First-principles data

[OFR2] IrRu₃ in Pmmm: formation energy = 0.0 eV per atom
[SevenNet-0 (machine-learned potential)] MAX-phase Hf₂SnN: formation energy = -1.1 eV per atom